Simulation summary

| crystal | symmetry | system | theory | remark | result |
|---|---|---|---|---|---|
| third transition state in the aqueous cleavage of the Ge-H bond of GeH(GeH3)(OH)-H (a cluster model of germanium) by F⁻ | - | 3 further explicit waters, etchant at 1 mol/L, associative path; at this point: H transfer | B3LYP-D4/C-PCM | - | Ge–H(leaving group) distance 3.388 angstrom; imag. freq. (abs. value) 1028 1/cm |
| Ru(0001), with a quarter layer of O in hcp hollows (2×2) | - | surface Ru atom (bonded to H and 9 Ru; 1.2 Å below the adsorbate-free surface's top heavy atom; one of 3 alike) beside intact adsorbed GaEt3, coverage 0.99 per nm² | PBEsol ΔSCF on r²SCAN+rVV10 geometries | its lab check passed, but had no case like this; at best metastable, as a reacted form is lower | binding energy Eb of the ruthenium 3d5/2 level with respect to the Fermi energy after calibration to one experimental line 279.62 eV; Ru 3d5/2 chemical shift referenced to the substrate's own Ru 3d5/2 line -0.37 eV |
| single Mo adatom on clean ZrN(100) | - | - | transition-state theory on RPBE | the same calculation in r2SCAN+rVV10 missed its lab check on barriers; the program warned about an electronic state; the prefactor is assumed, and may be tenfold off | k_hop per path along the easiest direction (T = 25 °C) 3e-10 s⁻¹; k_hop per path along the easiest direction (T = 100 °C) 1.2e-05 s⁻¹; k_hop per path along the easiest direction (T = 250 °C) 2.1 s⁻¹; k_hop per path along the easiest direction (T = 400 °C) 1800 s⁻¹ |
| bond-breaking step that turns adsorbed CH3Cl into adsorbed CH3 plus chlorine adatom on N/Ti-terminated TiN(100) | - | - | optB88-vdW//rev-vdW-DF2 | not checked against measurements | ΔrE for separately adsorbed species -1.57 eV |
| Al(111) (clean surface) | - | O atom (bonded to O, and to Al of the surface; one of 2 alike) of intact adsorbed O3, areal coverage of 0.91 per square nanometer | r²SCAN on r²SCAN+rVV10 geometries | at best metastable, as a reacted form is lower | ground-state q_Bader(O) -0.75 e; Bader atomic charge q(O) in the core-hole final state, hole charge counted -0.56 e; adsorbate's uptake of Bader electrons in response to core ionisation (overstates the charge transfer) 0.79 |
| aqueous cleavage of the Si-O bond of Si(OSiH3)2F-OSiH3 (a cluster model of SiO2) by water (helped by NH4⁺) | - | 3 additional explicit water molecules, 1 M etchant, associative mechanism | ωB97M-V/SMD//B3LYP-D4 | this method missed its lab check; the change with temperature is unreliable | Gibbs free energy barrier at 80 °C (largest rise from the reactants or any preceding minimum) 79.1 kJ/mol; log10 of the Eyring rate constant per bond (s⁻¹) at 80 °C and 1 M etchant 1.2 |
| methylated a-SiO2 (SiOCH model) with 2.8 Si-CH3 and 1.4 OH per nm² | - | reaction [C4H10O3Si]H* + Ru(EtCp)2 → [C4H10O3Si]Ru(EtCp)* + EtCpH (Ru(EtCp)2 = bis(ethylcyclopentadienyl)ruthenium) at a full inhibitor layer of butyltrihydroxysilane (bound by Si(nBu)(OH)3 → SiC4H11O3* + H*; 2.8 per nm²), less one molecule per cell,, in-plane cell area 1.45 nm² | HSE06-D3(BJ)//r²SCAN+rVV10 | not checked against measurements; an unconfirmed saddle; one patch of a glass that a learned potential made; the slab may have a lower form | saddle-point energy relative to the isolated reactants 1.18 eV; activation barrier from the adsorbed state 2.14 eV |
| free-standing (100) slab of tetragonal (P42/nmc) ZrO2 with 8 cation layers | - | orientation given for a 3.6 × 3.6 × 5.2 Å bulk cell, each surface carrying 1 adsorbed H2O per 37 Å² | one-shot HSE06 on r²SCAN+rVV10 orbitals and geometries | the same calculation in r2SCAN+rVV10 missed its lab check; it may have no barrier to the lower form; only metastable | E_surf (mean of both faces, relative to the crystal and free H2O at 0 K) 0.68 J m-2 |
| AlH2/IrAl(110) with mixed Al/Ir termination | - | - | r²SCAN+rVV10//rev-vdW-DF2 | the same calculation in rev-vdW-DF2 missed its lab check; a bond is so stretched that an adsorbate may be little more than its pieces | ΔE_form with Al(s) and H2(g) as reference states -2.22 eV |
| low-density a-InGaZnO4 (ρ = 4.75 g/cm³) | - | O atom (bonded to 2 In and 2 Zn; to 2 In and 1 Zn without the defect; 2.86 Å from the defect) at interstitial H (charge -1; as H on metal; nearest metals In at 1.7 Å, In at 3.0 Å, Ga at 3.2 Å, In at 3.3 Å and Zn at 3.6 Å) | DFT-r2SCAN | such values missed their lab check; a learned potential made the glass; usually not the lowest form at this charge | C_Q (e²qQ/h) of ¹⁷O 5.12 MHz; quadrupolar asymmetry parameter ηQ 0.78 |
| baddeleyite-type hafnium oxide | - | Ir_{i}, total magnetic moment 2 μB for q = +5 and 1 μB for q = +4 | DD-r²SCAN | an unsure charge correction; the host also self-traps holes; such barriers missed their lab check, and real ones can be far lower | ΔEb for hole capture, q = +4 (classical, from potential energy curves along the configuration coordinate) 0.07 eV; Marcus hole-capture barrier, q = +4 0.08 eV |
| tetragonal PdLiH | #123 | - | DFT-r2SCAN | - | a 2.776 angstrom; c 3.931 angstrom |
| Co(ads) on CoSi2(111) (Si termination, Cl precoverage 8.1 nm⁻²) | - | slab cell with a surface area of 1.12 nm² | RPBE//rev-vdW-DF2 | the same calculation in rev-vdW-DF2 missed its lab check on clean surfaces; the surface itself rearranges | formation energy referenced to solid Co 0.30 eV; change in E_ads with respect to the pristine surface (positive = less strongly bound) 0.68 eV |
| SiBrI3* on Si-terminated C54-TiSi2(111) | - | - | optB88-vdW//rev-vdW-DF2 | the same calculation in rev-vdW-DF2 missed its lab check on binding energies | Gibbs free energy change on adsorption (harmonic) at 200 °C and 10 Pa 0.52 eV; Gibbs free energy change on adsorption (harmonic) at 300 °C and 10 Pa 0.79 eV; Gibbs free energy change on adsorption (harmonic) at 400 °C and 10 Pa 1.06 eV |
| breaking of the Si–C bond in Si(OH)3-CH2SiH3 (model cluster for SiC or SiCO) by aqueous H3PO4 | - | reactants plus 3 explicit H2O, etchant conc. 1 M, dissociative mechanism | ωB97M-V/SMD//B3LYP-D4 | this method missed its lab check | electronic energy of the reactant complex relative to the isolated reactants -50.5 kJ/mol; electronic energy of the first transition state relative to the separated reactants (H transfer) 89.8 kJ/mol; electronic energy of the first intermediate relative to the separated reactants (with the bond whole) 77.7 kJ/mol; ΔE(TS2, Si–C cleavage + H transfer) vs. separated reactants 96.1 kJ/mol; electronic energy of the second intermediate relative to the separated reactants (with the bond broken and nothing in its place) 64.1 kJ/mol; ΔE(TS3, H transfer) relative to isolated reactants 67.9 kJ/mol |
| zinc blende gallium antimonide | #216 | F_{Sb}, at the chemical-potential limit giving the lowest formation energy, Δμ(F) = -3.93 eV, Δμ(Sb) = -0.42 eV (elemental references) | r²SCAN+rVV10 with HSE06 band edges | an unsure finite-size correction; the defect may not keep this charge in a larger cell; not checked against measurements | formation energy at the VBM for charge state +1 2.85 eV; formation energy at the VBM for charge state -3 4.78 eV |
| wurtzite AlN with Hf on 4.17% of the cation sites and C on 4.17% of the anion sites | - | stress-free, one quasi-random Al46Hf2C2N46 cell, lowest unconstrained path found for polarization reversal in 48 formula units | HSE06 on r²SCAN+rVV10 geometries | not checked against measurements | polarization switching barrier 79.8 meV per formula unit |
| amorphous indium gallium oxide (3:1 In:Ga) with one O replaced by F | - | in place of an O atom that was bonded to two Ga (1.84, 1.98 Å) and two In (2.24, 2.43 Å) | DFT-r2SCAN | a learned potential made the glass; not checked against measurements; one site in one model | reaction energy for filling the oxygen vacancy with ½F2 (charge state 0 → +1, Fermi level at the CBM, negative if favorable) -4.90 eV; reaction energy for filling the oxygen vacancy with ½F2 (charge state +2 → +1, Fermi level at the CBM, negative if favorable) -3.66 eV |
| the gas-phase ligand exchange Ti(N(CH3)2)3Cp + BH3 → TiH(N(CH3)2)2Cp + BH2N(CH3)2 | - | - | ωB97X-D3(BJ) | - | Ti-H distance (new bond, first product) 1.71 angstrom; Mayer bond order of the new Ti-H bond in the first product 0.92; Hirshfeld partial charge on the Ti atom of the first product 0.36 e; d(B–N) of the new bond in the second product 1.39 angstrom; Mayer bond order between the newly bonded B and N atoms in the second product 1.45; Hirshfeld partial charge q(B) in the second product 0.10 e |
| non-crystalline Al2O3 carrying 7.2 OH per nm² of surface | - | S atom (in F2S; bonded to 2 F, and to O of the surface) of reacted SF4 (split into F2OS (with O from the slab, with no bond to the surface), HF (with H from the slab, with no bond to the surface) and F (on Al)), areal coverage of 0.90 per square nanometer | r²SCAN+rVV10 | one small patch, and a learned potential made the glass; the surface is metastable, as it has a lower form; other products may be lower | minimum S–F bond length 1.60 angstrom; distance from S to its farthest bonded F neighbor 1.62 angstrom; S(adsorbate)-O(surface) bond distance 1.44 angstrom; height z (z = 0 at the top heavy atom of the adsorbate-free surface) 0.3 angstrom |
| gaseous B2Cl4 | - | name: diboron tetrachloride | PBE0-D3(BJ)//ωB97X-D3(BJ) | - | vertical IP 10.39 eV; adiabatic ionisation potential (AIP) 9.72 eV |
| amorphous Si3N4 film surface with NH2 and NH site densities of 4.3 and 4.3 nm⁻², respectively | - | reaction [C6H4N3]* + Ru(EtCp)2 → EtCp* + [C6H4N3]Ru(EtCp) (Ru(EtCp)2 = bis(ethylcyclopentadienyl)ruthenium) at a full inhibitor layer of benzotriazole (bound by benzotriazole + NH2* → C6H4N3* + NH3; 3.4 per nm²), cell footprint 1.16 nm², gas pressure set to 10 Pa | transition-state theory on r²SCAN+rVV10 | not checked against measurements; from a constrained structure, not a true saddle; its edge-sharing tetrahedra may be unusually reactive; one patch of a glass that a learned potential made; the slab has a lower form; with estimated vibrations | log10 of the pre-exponential factor for the reaction from the adsorbed state in s⁻¹ at 250 °C 12.9; log10 k_fwd (k_fwd in s⁻¹, adsorbed reactant) at 250 °C -69.8 |
| gas-phase dissociative electron attachment e⁻ + GaCl2(StBu) → GaCl(StBu)⁻ + Cl | - | - | B2GP-PLYP-D3(BJ)//ωB97X-D3(BJ) | not checked against measurements | thermodynamic threshold energy at 0 K 1.66 eV |
| otherwise H-terminated Si(001)-(2×1) with rebonded SB steps | - | reaction SnH4(g) → SnH3* + H* (dissociative adsorption) at two neighbouring rebonded atoms at a step's foot (bare Si and bare Si), in-plane supercell area 4.73 nm² | r²SCAN+rVV10 | - | zero-point vibrational energy (ZPVE) correction to the reaction energy of the product relative to the separated reactants 0.07 eV |